Calculated properties

## tetragonal GaMoNb2 (P4_2/mmc), spin-orbit: if heavy
r2SCAN results
ω_log (r2SCAN, with any SOC correction): 14.6 meV
r2SCAN London penetration depth λL in the clean limit, including any SOC correction: 78 nm
r2SCAN superconducting coherence length in the clean limit, including any spin-orbit correction: 16 nm
spread of the SC gap Δ(k) over the FS (r2SCAN, incl. any SOC correction): 55 %
λ⟨ω²⟩ (r2SCAN, with any SOC correction): 331 meV²
depairing critical current density in the clean limit: 102 MA/cm²

## cubic Al6MgLi (Fm-3m), spin-orbit: if heavy
r2SCAN results
ω_log (r2SCAN, with any SOC correction): 25.4 meV
r2SCAN London penetration depth λL in the clean limit, including any SOC correction: 26 nm
r2SCAN superconducting coherence length in the clean limit, including any spin-orbit correction: 1193 nm
spread of the SC gap Δ(k) over the FS (r2SCAN, incl. any SOC correction): 24 %
λ⟨ω²⟩ (r2SCAN, with any SOC correction): 358 meV²